Simulation summary

With HSE06, we obtain for the Ga–Li complex (GaAl–LiAl) in w-AlN (charge +1, spin 3/2, about Cs symmetry, nucleus: Li with 4 N at 2.01 to 2.10 Å, part of the defect, 2.09 Å from the atom with the most spin) an isotropic HFCC of ⁷Li of -3.37 MHz, a dipolar HFCC A_dip of ⁷Li (A∥ = A_iso + 2A_dip) of -1.08 MHz, an e²qQ/h for ⁷Li of 0.13 MHz, a Voronoi spin population of the atom of 0.126 electrons, a spin-up minus spin-down s occupation in the atom's PAW sphere of -0.001 electrons and a p-orbital spin population in the atom's PAW sphere of 0.019 electrons.